Computed values

With HSE06 hybrid DFT, we obtain for O-deficient site (V_O) with added F close to the a-La2O3/a-SiO2 interface (within non-crystalline La2O3, 1.8 Å from interface no. 1) (remark: one site in one model) a net magnetic moment (spin only) in charge state -1 of 0.00 Bohr magnetons, a d(F–La), shortest bond of the F atom, q = -1 of 2.433 Å, an intrinsic atomic orbital (IAO) partial charge of F in charge state -1 of -0.51 e and a largest atomic Hirshfeld spin population, on La, charge state -1 of 0.14 Bohr magnetons. With a mean-field microkinetic model on rev-vdW-DF2 (worse than guessing on published processes), we obtain for the Cu(hfac)2 plus HCOOH thermal ALD route to Cu on Cu(111), precursor dosed first (doses: 10 Pa for 2 s then 100 Pa for 10 s, with 5 s purges, hfac: hexafluoroacetylacetonate) (remark: this model missed its lab check; the precursor already loosens a ligand as it lands; the model has no sink for the precursor's carbon, so any that stays limits growth; no sign that the precursor is stable; the precursor may go on decomposing, so the real window may end far lower; the film may be impure; the window has gaps) a T_max of the ALD window (temperature scan from 50 to 400 °C) of 400 °C. Calculations on the reaction Mo(CH2CHCH2)Cp(CO)2* → Mo(CH2CHCH2)(CO)2* + (Cp)* on Mo(321) precovered with 10.8 H per nm² (1.67 nm² cell) with r²SCAN+rVV10//rev-vdW-DF2 (remark: the same calculation in rev-vdW-DF2 missed its lab check on clean surfaces' barriers; an adsorbate's ring lies on the surface, and has nearly left its metal; the barrier may be too high, as the path starts above the reactants' lowest state) yield a forward activation barrier from the adsorbed reactant of 0.49 eV. Calculations on SiH3N(CH3)2 on Si-terminated TaSi2(10-12) with a preadsorbed CH3 density of 7.9 × 10¹⁴ cm⁻² (A = 1.53 nm²) with RPBE//rev-vdW-DF2 (remark: the same calculation in rev-vdW-DF2 missed its lab check on clean surfaces; the surface itself rearranges; an adsorbed state may be short-lived; it may split as it lands; the layer has a lower arrangement that the search missed; it binds differently on the clean surface) yield an E_ads − E_ads(clean surface), positive if weaker of 0.69 eV. Calculations on a surface Si atom (bonded to Si and Ge, and to 2 O of the adsorbate; 0.8 Å below the adsorbate-free surface's top heavy atom) beside reacted O2 (split into O (on Si) and O (on Ge and Si)) on bare Si0.5Ge0.5(100), with buckled dimers (p(2×2)) (coverage 0.82 per nm²) with r²SCAN on r²SCAN+rVV10 geometries (remark: one random arrangement of the alloy; other products may be lower) yield a ground-state Bader charge of Si of 1.29 e and a q_Bader(Si) with the core hole (hole charge included) of 0.84 e. With HSE06 hybrid DFT, we obtain for N on Ge's site next to Si on Ge's site in diamond-cubic Ge (Fd-3m) (at the measured lattice, charge 0, spin 1/2, about Cs symmetry, nucleus: Ge with 3 Ge at 2.44 to 2.45 Å, with the most spin) (remark: the isotropic part lacks core polarization) a ⁷³Ge A-tensor principal component with the smallest absolute value of -131 MHz, a ⁷³Ge hyperfine principal value A_2 (ordered by magnitude) of -132 MHz and a largest-magnitude principal value of the ⁷³Ge hyperfine tensor of -201 MHz. With PBEsol on HSE06 geometries, we obtain for the (V_O + S_O) complex in monoclinic HfO2 (P2_1/c) (charge -1, spin 1/2, on the O site with 3 Hf at a mean 2.08 Å and the O site with 3 Hf at a mean 2.08 Å, about C1 symmetry, nucleus: Hf with 7 O at 2.05 to 2.24 Å, 3.49 Å from the atom with the most spin) (remark: hardly checked against measurements for such a metal; this charge is never the stable one; the orbital term is left out, and may be large; the isotropic part lacks core polarization) an A_iso(¹⁷⁷Hf) of 11.2 MHz and a ¹⁷⁷Hf anisotropic hyperfine parameter b (A∥ = a + 2b) of -0.40 MHz. Calculations on O-vacancy defect near the interface of an amorphous ZrO2 film on amorphous Al2O3 (5.4 Å into the amorphous ZrO2 from interface 1, total charge 0, reaction: the O vacancy + H2 → 2 H on its cations) with r2SCAN meta-GGA (remark: one path at one site in one model; the H2 is bound to the site; a doubtful saddle; no saddle lies above both ends; more than one step, with one saddle converged; not checked against measurements) yield an energy of the transition state with respect to the neutral site plus free H2 of 0.07 eV. Calculations on an O atom (bonded to 2 Ga and 1 Zn; 3.39 Å from the defect) at interstitial H (charge -1; as a hydroxyl; nearest metals Zn at 2.5 Å, Zn at 2.6 Å, Zn at 3.0 Å, Ga at 3.0 Å and Zn at 3.2 Å) in amorphous Ga-Zn oxide (Ga:Zn = 1:1) with LAK on r²SCAN geometries (remark: such values missed their lab check; a learned potential made the glass; metals trap two of the electrons) yield a C_Q(¹⁷O) of 4.52 MHz. Calculations on SiHCl3* → SiCl3* + H* on Co/Si-terminated CoSi(100) with 4.3 preadsorbed PF3 per nm² (A = 1.17 nm²) with rev-vdW-DF2 (remark: this method missed its lab check on clean surfaces' barriers; an adsorbed state may be short-lived) yield a forward activation barrier from the adsorbed reactant of 0.17 eV. With r²SCAN with a full core hole, we obtain for the mean spectrum of 8 random O atoms in amorphous In-Zn oxide (In:Zn = 5:1) (defect-free, quenched sample 4, 1 eV broadening, energy scale calibrated to ZnO's measured peak) (remark: not checked against measurements; a learned potential made the glass) a X-ray absorption cross-section σ at O K-edge peak 1 of 2 of 1.01 Mb and an O K-edge XANES peak height (absolute cross section, 2nd of 2 peaks) of 0.70 Mb. Calculations on a Si dangling bond (backed by two O and one Si) with added SH near the interface of SiO2 on Si(001) (model 2) (within non-crystalline SiO2, 0.9 Å from interface no. 1) with r2SCAN meta-GGA (remark: one site in one model; shallow levels aren't counted; a lower structure may be missing; its depth differs with its charge) yield a thermodynamically stable charge state across the entire band gap of Si of 0.00 e. With r2SCAN meta-GGA, we obtain for N_O-F complex near the a-SiO2/a-InGaZnO4 interface (within non-crystalline InGaZnO4, 6.5 Å from interface no. 1) (remark: one site in one model; includes a wider rearrangement of the stack; a lower state of another sort isn't counted; an unsure charge correction; not checked against measurements) a passivation reaction energy referenced to F2 molecules, with the Fermi level at mid-gap of amorphous InGaZnO4 (negative = exothermic) of -2.70 eV and an E_reaction (passivation by HF, −1/2 H2) at E_F = E_midgap of a-InGaZnO4, negative for exothermic of 0.12 eV. Calculations on a gain peak (mostly the Si-H stretch of SiH bonded to three Si) in the infrared difference spectrum (after less before, reacting groups only, field normal to the surface, 20 cm-1 line width) of the step PH3(g) → PH2* + H* (at two bonded surface atoms (bare Ge and bare Ge)) on otherwise H-passivated (110) surface of Si (simulation cell of 1.3 nm²) with r²SCAN+rVV10 (remark: the product may have lower forms) yield a harmonic frequency of 2165 cm^-1. Calculations on the gas-phase dissociative ionization e⁻ + CoCp(thf) → CoCp + THF⁺ + 2 e⁻ (thf: tetrahydrofuran) with B2GP-PLYP-D3(BJ)//ωB97X-D3(BJ) (remark: not checked against measurements) yield a thermodynamic threshold (T = 0 K) of 10.50 eV. With PBEsol on HSE06 geometries, we obtain for the (Si_Ge + Ga_Ge) complex in rutile GeO2 (charge 0, spin 1/2, about Cs symmetry, nucleus: Ge with 6 O at 1.87 to 1.92 Å, 4.27 Å from the atom with the most spin, mean of 2 alike) (remark: the isotropic part lacks core polarization) an isotropic component of the germanium-73 hyperfine tensor of 1.89 MHz and a uniaxial part (A∥ − A_iso)/2 of the Ge-73 hyperfine tensor of -0.02 MHz. With HSE06 on r²SCAN geometries, we obtain for a Zn atom (neighbours O at 1.93, 1.94, 2.01 and 2.05 Å; nearest metal Zn at 2.85 Å; 2.39 Å from the defect) at interstitial H (charge +1; as a hydroxyl; nearest metals Zn at 2.4 Å, Zn at 2.4 Å, Zn at 2.5 Å, Zn at 2.6 Å and In at 2.8 Å) in amorphous In-Zn oxide (In:Zn = 1:2) (remark: such values missed their lab check; a learned potential made the glass; the sign means little, as η is near 1) a QCC C_Q for Zn-67 of -24.1 MHz and an asymmetry η_Q of the quadrupole coupling tensor of 0.88. Calculations on a single Zn adatom at a B step (with a triangular microfacet) of Rh(111) with DFT (PBEsol) yield a step attachment energy at the ascending step edge, relative to the terrace (negative if bound to the step) of -0.715 eV. With r2SCAN meta-GGA, we obtain for a Ga atom (bonded to 5 O; to 4 O without the defect; 3.98 Å from the defect) at an O vacancy with one H 3.5 Å away (charge -1; as H on metal; the missing O was bonded to 1 In and 3 Zn; the metals nearest to the vacant site are In at 1.6 Å, In at 1.8 Å, Zn at 2.0 Å, Zn at 3.6 Å and In at 3.9 Å) in a-InGaZnO4 (cooling rate 270 K/ps) (remark: not checked against measurements; a learned potential made the glass; metals trap two of the electrons, and in HSE06 such forms are almost never as stable as charge +1; includes a lasting rearrangement of the glass; without the cell's charged background, about 0.2 eV higher per unit of positive charge; with the core hole its sign may differ) a Ga 1s binding energy shift in the initial-state approximation, relative to the Ga mean in the pristine film of 0.40 eV and an initial-state contribution to the Ga 1s binding energy shift, referenced to the same atom with no defect present of -0.28 eV. With G0W0@ωB97X-D3(BJ)//ωB97X-D3(BJ), we obtain for gaseous TaF2(NH2) (name: amidodifluorotantalum) (remark: not checked against measurements) a binding energy of occupied level 7 counted down from the HOMO, degenerate levels counted once of 16.2 eV, a binding energy of occupied level 8 counted down from the HOMO, degenerate levels counted once of 16.9 eV, a binding energy of occupied level 9 counted down from the HOMO, degenerate levels counted once of 17.7 eV, a binding energy of occupied level 10 counted down from the HOMO, degenerate levels counted once of 27.2 eV, a binding energy of occupied level 11 counted down from the HOMO, degenerate levels counted once of 35.7 eV and a binding energy of occupied level 12 counted down from the HOMO, degenerate levels counted once of 36.5 eV. With PBEsol ΔSCF on r²SCAN+rVV10 geometries, we obtain for a surface O atom (bonded to H and Si, and to Hf of the adsorbate; level with the adsorbate-free surface's top heavy atom) beside the adsorbed product of the step O-Hf(NEt2)3* + H2S → O-Hf(NEt2)2(SH)* + HNEt2 (earlier: Hf(NEt2)4 binds at O-H and loses NEt2 as HNEt2) on (101) face of alpha-cristobalite SiO2 carrying 4.9 hydroxyls per square nanometre as single silanols (coverage 0.61 × 10¹⁴ cm⁻²) (remark: its lab check passed, but had no case like this; the product may have lower forms) an O 1s binding energy (referenced to the vacuum level of the adsorbate-free surface, calibrated to one measured line) of 538.74 eV and an O 1s core-level shift with respect to the substrate line of 0.79 eV. Calculations on the reaction NO* → N* + O* on Al/Cu-terminated η2-CuAl(001) (axes b < c < a) with r²SCAN+rVV10//rev-vdW-DF2 (remark: the same calculation in rev-vdW-DF2 missed its lab check) yield a forward activation barrier from the adsorbed reactant of 0.20 eV. Calculations on interstitial H near the Al2O3/Ge(001) interface (0.2 Å into the Ge from interface 1, the upper (001) face of Ge against Al2O3, bonded to 1 O at charge +1, bonded to 1 Ge at charge -1) with HSE06 hybrid DFT (remark: one site in one model) yield a net magnetic moment (spin only) in charge state 0 of 1 Bohr magnetons, a d(H–Ge), shortest bond of the H atom, q = 0 of 1.524 Å, an intrinsic atomic orbital (IAO) partial charge of H in charge state 0 of -0.05 e and a largest atomic Hirshfeld spin population, on Ge, charge state 0 of 0.24 Bohr magnetons. Calculations on a Ga dangling bond (backed by two As and one O) with added NH2 near the interface of Al2O3 on Ga-terminated GaAs(001) (0.7 Å into the GaAs from interface 1, the upper cation-terminated (001) face of GaAs against Al2O3) with HSE06 hybrid DFT (remark: one site in one model; the passivant also bonds to other atoms) yield a net magnetic moment (spin only) in charge state 0 of 0.00 Bohr magnetons. Calculations on surface reaction SiH3CH3* → CH3* + SiH3* over Si-terminated tetragonal MoSi2(112) pre-covered by 1.8 adsorbed C6H6 per square nanometre (A = 1.65 nm²) with harmonic transition-state theory on rev-vdW-DF2 (remark: this method missed its lab check on clean surfaces' barriers) yield a log10 of the rate constant of the forward reaction in s⁻¹ at 200 °C of -6.2, a log10 of the rate constant of the forward reaction in s⁻¹ at 300 °C of -3.3, a log10 of the rate constant of the forward reaction in s⁻¹ at 400 °C of -1.2 and a log10 of the reactive sticking coefficient at 300 °C, neglecting site blocking by the layer of -14.6. With r²SCAN+rVV10, we obtain for the reaction SiH2(g) + NH2* → NH(SiH3)* (insertion in a surface bond) at a surface In atom on H-precovered InN(0001), reaction site excepted (H coverage of 3/4 monolayer, adjacent In-H group, surface supercell of 1.30 nm²) (remark: the surface rearranged as it relaxed) a Bader atomic charge Q(N) of the reacting atom in the transition-state structure of -1.52 e, a Bader atomic charge Q(H) of the reacting atom in the transition-state structure of -0.09 e and a Bader atomic charge Q(Si) of the reacting atom in the transition-state structure of 2.09 e. With PBEsol on rescaled r²SCAN geometries, we obtain for an unsupported 0.2-nm-thick nanosheet with (11-20) faces, made of Ni2Al3 (P-3m1) (1-atomic-layer slab) an electronic density of states at the Fermi energy, N(E_F) of 0.855 states/(eV atom). With PBEsol on HSE06 geometries, we obtain for the (F_i + Nb_Zr) complex in monoclinic ZrO2 (charge +1, spin 1/2, about C1 symmetry, nucleus: Zr with 7 O at 2.07 to 2.26 Å, 2.2 Å from the atom with the most spin) (remark: a lower, rearranged state exists; the isotropic part lacks core polarization) an anisotropic component (A∥ − A_iso)/2 of the ⁹¹Zr hyperfine tensor of 0.48 MHz. With PBEsol on HSE06 geometries, we obtain for C on O's site next to Ga on In's site in bixbyite In2O3 (Ia-3) (charge +3, spin 1/2, on the In site with 6 O at a mean 2.19 Å, about C1 symmetry, nucleus: C with 2 O at 1.27 Å and 1 Ga at 1.91 Å, part of the defect, 4.35 Å from the atom with the most spin) (remark: probably depends on the cell's size) an isotropic HFCC for ¹³C of 10.7 MHz, a dipolar ¹³C hyperfine coupling constant T (A∥ = a_iso + 2T) of 1.81 MHz and an atomic spin population (Voronoi partitioning) of 0.017 electrons. With r2SCAN meta-GGA, we obtain for B segregated to the coincidence interface between Ru(0001) and TiN(001) (area per solute 1.01 nm², supercell with 16:11 surface cells, rotation angle 4.3°, in-plane strains in TiN of 3.1% and -0.2%) (remark: not checked against measurements; an idealized interface, with no sites tried inside the TiN) a free surface segregation energy, bulk Ru interstitial site → TiN fracture surface (negative when surface-bound) of 0.54 eV. Calculations on tetragonal (P42/nmc) HfO2 with Ho on 6.25% of the cation sites and compensating vacancies on 1.56% of the O sites (stress-free, one quasi-random Hf30Ho2O63 cell) with r²SCAN+rVV10 (remark: this method missed its lab check) yield a ΔE relative to the polar Pca2_1 phase of 40.8 meV per formula unit. With PBEsol ΔSCF on r²SCAN+rVV10 geometries, we obtain for a C atom (in C6H14N; bonded to 3 H and C; one of 4 alike) of the adsorbed product of the step SiH3(NiPr2) → SiH3* + NiPr2* on bare (110) face of InAs (coverage 0.64 × 10¹⁴ cm⁻²) (remark: not checked against measurements; the product may have lower forms) a C 1s binding energy minus that of C bonded to 3 H and C in gaseous SiH3(NiPr2) of -1.51 eV.